Simulation summary

- NbPt6Ni2 (100) in C2/m, 11.0 Å film: MACE-MPA-0 (machine-learned potential) surface formation energy 1.83 J m-2
- CuAlSTe in Cc, (010) surface, 4.0 Å film: PBEsol+D3(BJ) (remark: doubtful: it includes the strain energy of another functional's geometry) surface formation energy 0.74 J m-2
- Sr2Cu3Al6 (10-10) in P-62m, 13.4 Å film: PET-MAD-S 1.6 (machine-learned potential) surface formation energy 0.98 J m-2
- LiCaGaN2 in P21/c, (010) surface, 6.9 Å film: HSE06 surface formation energy 1.36 J m-2
- Sc4Ge2O (100) in I4/mmm, 6.2 Å film: HSE06 (remark: doubtful: it includes the strain energy of another functional's geometry) surface formation energy 1.29 J m-2
- CaLaPd4Ga2 (11-20) in P-6m2, 6.5 Å film: PBEsol surface formation energy 1.17 J m-2
- AgCu7 (110) in P4/mmm, 9.2 Å film: PBEsol surface formation energy 1.58 J m-2
- MoSi2-type OsAl2 (100), 9.5 Å film: SevenNet-0 (machine-learned potential) surface formation energy 1.89 J m-2
- La2ScZn (110) in P4mm, 10.0 Å film: SevenNet-l3i5 (machine-learned potential) surface formation energy 0.57 J m-2
- ordered Mg0.4Zn0.6Se (100) in I-4m2, 4.1 Å film: HSE06 surface formation energy 0.32 J m-2
- CsNa2Bi (110) in Fm-3m, 5.7 Å film: HSE06 (remark: doubtful: it includes the strain energy of another functional's geometry) surface formation energy 0.10 J m-2
- Mo3N2 in R-3c, (10-11) surface, 4.2 Å film: PBEsol surface formation energy 2.29 J m-2